compound; method; separation work [J m⁻²]; shortest interatomic distance across the interface [Å]; interfacial dipole shift [eV]
HgCdTe2(100) (P-4m2) [zincblende (110)] on top of CdSe(10-10) (P63mc); r2SCAN+rVV10; 0.259; 2.77; -0.397